DFT results

Compound, Symmetry, System, Method, Computed band gap [eV]
Sc5SnBi4, I4/m, "(001) surface, 8.9 Å film", HISS, 0.00
orthorhombic Cd3PbSSe3, #25, -, MS2, 1.10
BaSr3PBr5, Imm2, -, HSE, 2.74
rhombohedral IrFeV3Ta3, #146, -, HSE, 0.00
cubic AuIrNb6, #200, -, SOGGA, 0.00
RbNaHg2Br6, R-3, -, vdW-DF2, 1.95
NiSe, -, "(0001) film, about 8 Å thick", GGA-PBEsol, 0.00
(100) orthorhombic GaNiV4 surface, #65, 9.8 Å film, HSE, 0.00
PdAuAl4, -, "(101) film, about 14 Å thick ({111} on the underlying cubic axes), with In for the outermost Al", GGA-PBEsol, 0.00
(110) tetragonal Ni2Co3Si5 surface, #123, 7.9 Å film, HISS, 0.00
tetragonal In2CuAgS4, #121, -, r²SCAN, 0.33
triclinic Sn2S3Se, #2, "sheet, 1 layer", r2SCAN+D3(BJ), 1.60